First-principles data

## the aqueous cleavage of the Si-Si bond of Si(OH)-Si under the dimer of a nine-atom cage cut from Si(100) and capped with H (a cluster model of silicon) by HF2⁻, 3 further explicit waters, etchant at 1 mol/L, associative path
LC-ωPBE-D3(BJ)/SMD//B3LYP-D4 results
remark: this method missed its lab check; the change with temperature is unreliable
log10(k_Eyring/s⁻¹) per bond at 80 °C with 1 mol/L etchant: -0.8

## F adlayer on the Si-terminated NbSi2(10-12) surface, slab area 1.53 × 10⁻¹⁴ cm² per cell
optB88-vdW//rev-vdW-DF2 results
remark: not checked against measurements; the surface itself rearranges; lies above a mixture of thinner and denser layers in rev-vdW-DF2
integral formation energy per adsorbate at 5.9 nm⁻², referred to gaseous F2: -4.04 eV

## the reaction CH2CH* → CH2C* + H* on Si-terminated IrSi(011) (axes b < a < c)
optB88-vdW//rev-vdW-DF2 results
remark: not checked against measurements
reaction energy relative to isolated adsorbed species, without coadsorbate interactions: 0.41 eV

## zirconium disilicide (space group #63), substitutional cobalt impurity at the silicon site (Co_Si), Si site, Wyckoff 4c, nearest neighbor Si, d_NN = 2.39 Å
DFT (r2SCAN) results
remark: it's magnetic in only some functionals
ΔV_rel, 216-site supercell: 0.2 Å^3
shortest defect–Si distance: 2.22 Å
Co defect-atom offset from the site center, Δr: 0.08 Å
Bader charge of the Co defect atom: -0.94 e
m_loc(Co defect), sign relative to the total moment of the cell: 1.14 Bohr magnetons